DFT results

[r2SCAN ΔSCF on r2SCAN+rVV10 geometries] hydroxylated (-111) surface of monoclinic ZrO2 with 4.5 bridging OH groups per nm², surface Zr atom (bonded to 6 O, and to N of the adsorbate; 1.5 Å below the adsorbate-free surface's top heavy atom) beside intact adsorbed SiMe2(NMe2)2, coverage = 0.75/nm2 (remark: its lab check passed, but had no case like this; a bond of the surface opens; less sure for a transition metal in a compound): XPS chemical shift of Zr 3d5/2 from the substrate component = -0.15 eV, initial-state Zr 3d5/2 chemical shift referenced to the substrate signal = -0.19 eV, Zr 3d5/2 XPS shift due to final-state effects, measured from the substrate's own peak = 0.04 eV
[r2SCAN ΔSCF on r2SCAN+rVV10 geometries] α-cristobalite SiO2(101) with 4.9 single silanols per nm², Zr atom (in C11H24N3Zr; bonded to 3 N and 5 C, and to O of the surface) of reacted ZrCp(NMe2)3 (turned into C11H24N3Zr (with H from the slab, on O)), coverage 0.61 per nm² (remark: not checked against measurements; other products may be lower; less sure for a transition metal in a compound): core-level Zr 3d5/2 binding-energy shift (relative to Zr bonded to 3 N and 5 C in gaseous ZrCp(NMe2)3) = 1.00 eV, initial-state part of the Zr 3d5/2 shift (relative to Zr bonded to 3 N and 5 C in gaseous ZrCp(NMe2)3) = 1.49 eV, final-state (screening) part of the Zr 3d5/2 shift (relative to Zr bonded to 3 N and 5 C in gaseous ZrCp(NMe2)3) = -0.49 eV